Simulation summary

Li3Co3VO8 (C2/m)
functional: PBE+U
unit cell dimension a: 9.892 angstrom
unit-cell edge length b: 5.641 angstrom
lattice constant c: 5.856 angstrom
angle β between the conventional lattice vectors a and c: 123.9 °